Calculated properties

compound, case, functional, remark, result
"HfO2(-111) (monoclinic, clean surface)", "band of the C-H stretch of CH3 bonded to N (the lower in wavenumber of 2 such; one mode per cell) at the reacting site after the step SiMe2(NMe2)2 → SiMe2(NMe2)* + NMe2*, cell area 1.3 nm²", DFT (PBEsol), not checked against measurements; the product may have lower forms, "integrated IR absorption intensity per cell, polarised along the surface normal 3.2 km/mol"
α-cristobalite SiO2(101) with 4.9 single silanols per nm², "band of the rock of CH3 bonded to C (the highest in wavenumber of 3 such; one mode per cell) at the reacting site after the step O-HfCl3* + iPrOH → O-HfCl2(OiPr)* + HCl (earlier: HfCl4 binds at O-H and loses Cl as HCl), 1.6 nm² cell", DFT (PBEsol), "not checked against measurements; another conformer than in r2SCAN+rVV10; the product may have lower forms; rough, from few k-points", "infrared intensity per cell, sum of the two in-plane polarizations 25 km/mol"
a-InGaZnO4 with 6.9 surface OH sites per nm², "band of the symmetric Mo-O stretch of O bonded to Mo (one mode per cell) at the reacting site before the step O-H* + O-MoO2Cl* → (O)2MoO2* + HCl (earlier: MoO2Cl2 binds at O-H and loses Cl as HCl), cell area 1.2 nm²", DFT (PBEsol), "not checked against measurements; one small patch, and a learned potential made the glass; rough, from few k-points", "infrared intensity per cell, sum of the two in-plane polarizations 27 km/mol"
β-Si3N4(0001) with NH2 and NH coverages of 6.0 and 6.0 nm⁻², "band of the rock of CH2 bonded to C and Si (mixed with the rock of CH3 bonded to C; one mode per cell) at the reacting site after the step N-H* + Si(nPr)Cl3 → N-Si(nPr)Cl2* + HCl, cell area 1.5 nm²", DFT (PBEsol), "not checked against measurements; the product may have lower forms; rough, from few k-points", "infrared intensity per cell, sum of the two in-plane polarizations 32 km/mol"